Simulation summary

Task: estimate the DFT-r2SCAN result for Ag2MgSnS4 in I-42m.
Answer: density 4.23 g/cm³, energy above competing phases 19 meV/atom and cohesive energy 3.47 eV/atom

Q: What does r2SCAN+rVV10 give for Al3ZnMnSb3Te2 in No. 160?
A: The density is 4.65 g/cm³, the energy above competing phases is 22 meV/atom and the cohesive energy is 3.32 eV/atom.

Task: estimate the DFT-r2SCAN result for Mo.
Answer: density 10.18 g/cm³, energy above competing phases -2 meV/atom, cohesive energy 5.62 eV/atom and states at Fermi level 0.55 per eV per atom
Experimentally, Mo (Im-3m) has a density of 10.22 g/cm³ (at STP) and a cohesive energy of 157.5 kcal/mol (bcc, heat of sublimation).

Task: estimate the r2SCAN+rVV10 result for goethite (FeO2H).
Answer: density 4.32 g/cm³, energy above competing phases 0 meV/atom and cohesive energy 4.72 eV/atom
As measured, FeO2H (Pnma) has a density of 4.26 g/cm³ (goethite, printed as specific gravity).

Task: estimate the DFT-r2SCAN result for Hf2Zr2CuAu in P4/mmm.
Answer: density 11.17 g/cm³, energy above competing phases 5 meV/atom, cohesive energy 5.54 eV/atom and states at Fermi level 0.54 per eV per atom

Q: What does optB86b-vdW give for Ru2Te2SeS in P21?
A: The density is 8.17 g/cm³.

Task: estimate the DFT-r2SCAN result for Au3PdNa2 in No. 166.
Answer: density 10.51 g/cm³, energy above competing phases -21 meV/atom, cohesive energy 3.14 eV/atom and states at Fermi level 0.24 per eV per atom

Task: estimate the DFT-r2SCAN result for BiY2Se4 in No. 74.
Answer: density 5.72 g/cm³, energy above competing phases 145 meV/atom, cohesive energy 4.48 eV/atom and states at Fermi level 0.40 per eV per atom

Q: What does r2SCAN+rVV10 give for AgBiSe2 in Fd-3m?
A: The density is 8.07 g/cm³, the energy above competing phases is -7 meV/atom and the cohesive energy is 3.11 eV/atom.
In the lab, AgBiSe2 (room-temperature phase, hexagonal, P-3m1) shows a density of 7.94 g/cm³ (298 K, X-ray).

Task: estimate the r2SCAN+rVV10 result for InRb2CsAs2 in No. 72.
Answer: density 4.16 g/cm³, energy above competing phases 27 meV/atom and cohesive energy 2.44 eV/atom

Task: estimate the r2SCAN+U result for RhCo3Mg6Cu13Sb3O26 in No. 5.
Answer: density 5.74 g/cm³ and energy above competing phases 18 meV/atom

Task: estimate the r2SCAN+rVV10 result for RuTiAs in No. 189.
Answer: density 8.38 g/cm³, energy above competing phases 29 meV/atom, cohesive energy 5.68 eV/atom and states at Fermi level 0.94 per eV per atom

Q: What does r2SCAN+U give for brownmillerite Fe2Sr2O5 in No. 46?
A: The density is 4.98 g/cm³ and the energy above competing phases is -17 meV/atom.

Task: estimate the DFT-r2SCAN result for MgGaAsS in R3m.
Answer: density 3.64 g/cm³, energy above competing phases 94 meV/atom and cohesive energy 3.56 eV/atom

Q: What does DFT-r2SCAN give for TaZr3O3NS4 in No. 12?
A: The density is 5.23 g/cm³, the energy above competing phases is 86 meV/atom and the cohesive energy is 6.50 eV/atom.

Task: estimate the r2SCAN+rVV10 result for Ba2Ge4Te3Se7 in No. 216.
Answer: density 4.98 g/cm³, energy above competing phases 49 meV/atom and cohesive energy 3.70 eV/atom

Task: estimate the DFT-r2SCAN result for SnIn3O6 in No. 148.
Answer: density 6.88 g/cm³, energy above competing phases 107 meV/atom, cohesive energy 4.45 eV/atom and states at Fermi level 0.09 per eV per atom

Q: What does DFT-r2SCAN give for TiAgIn in F-43m?
A: The density is 7.20 g/cm³ and the cohesive energy is 3.25 eV/atom.

Q: What does r2SCAN+rVV10 give for NiAs-type BeSe?
A: The density is 4.96 g/cm³, the energy above competing phases is 544 meV/atom and the cohesive energy is 3.69 eV/atom.
When BeSe (F-43m) is measured, the cohesive energy is 725 kJ/mol (heats of formation). When BeSe (sphalerite, F-43m) is measured, the density is 4.315 g/cm³.

Q: What does DFT-r2SCAN give for SrCaGa4 in P6/mmm?
A: The density is 4.64 g/cm³, the energy above competing phases is 13 meV/atom, the cohesive energy is 3.13 eV/atom and the states at Fermi level is 0.42 per eV per atom.

Task: estimate the DFT-r2SCAN result for Ca2InO4H3 in No. 156.
Answer: density 3.12 g/cm³, cohesive energy 4.41 eV/atom and states at Fermi level 0.036 per eV per atom

Q: What does r2SCAN+rVV10 give for Ir2Te5 in P-1?
A: The density is 9.97 g/cm³, the energy above competing phases is 27 meV/atom, the cohesive energy is 4.24 eV/atom and the states at Fermi level is 0.43 per eV per atom.

Q: What does DFT-PBEsol give for La5Pd4S in Immm?
A: The density is 7.72 g/cm³, the energy above competing phases is 45 meV/atom and the states at Fermi level is 0.89 per eV per atom.

Task: estimate the DFT-r2SCAN result for AlMoP in No. 43.
Answer: density 6.22 g/cm³, energy above competing phases 194 meV/atom, cohesive energy 4.61 eV/atom and states at Fermi level 0.23 per eV per atom

Q: What does DFT-r2SCAN give for Th2Li2Si3 in No. 63?
A: The density is 6.75 g/cm³, the energy above competing phases is -5 meV/atom, the cohesive energy is 4.74 eV/atom and the states at Fermi level is 0.50 per eV per atom.

Task: estimate the DFT-r2SCAN result for La2O2Te in No. 164.
Answer: density 6.41 g/cm³, energy above competing phases 111 meV/atom and cohesive energy 6.35 eV/atom

Task: estimate the DFT-r2SCAN result for Nb2Ca4O9 in No. 158.
Answer: density 4.12 g/cm³, energy above competing phases 26 meV/atom and cohesive energy 6.34 eV/atom

Q: What does DFT-r2SCAN give for RhScLiH6 in No. 216?
A: The density is 3.75 g/cm³, the energy above competing phases is 20 meV/atom, the cohesive energy is 3.26 eV/atom and the states at Fermi level is 0.18 per eV per atom.

Q: What does DFT-r2SCAN give for ErCl3 in C2/m?
A: The density is 3.88 g/cm³ and the energy above competing phases is 8 meV/atom.
When ErCl3 (monoclinic, C2/m) is measured, the density is 3.77 g/cm³ (298 K, X-ray density).

Task: estimate the DFT-r2SCAN result for YNaF4 in No. 141.
Answer: density 3.99 g/cm³ and cohesive energy 5.44 eV/atom
Experimentally, YNaF4 (β, fluorite structure, Fm-3m) has a density of 3.87 g/cm³ (298 K).

Q: What does r2SCAN+rVV10 give for CdS in P4/nmm?
A: The density is 5.54 g/cm³, the energy above competing phases is 182 meV/atom and the cohesive energy is 2.81 eV/atom.
In the lab, CdS (hexagonal, P63mc) shows a density of 4.82 g/cm³ (298 K). In the lab, CdS (phase not stated) shows a cohesive energy of 128 kcal/mol (atomization energy per formula unit).

Task: estimate the DFT-r2SCAN result for PtCoFe in No. 74.
Answer: density 13.48 g/cm³, energy above competing phases 96 meV/atom, cohesive energy 5.20 eV/atom and states at Fermi level 0.58 per eV per atom